compound, space group, case, functional, density of electronic states g(E) within roughly 0.4 eV on either side of the Fermi level [states/eV per atom]
orthorhombic PdHgRh2O6, Cmmm, "S_O (2-fold site), substituted fraction x = 1/18", r2SCAN+D3(BJ), 0.618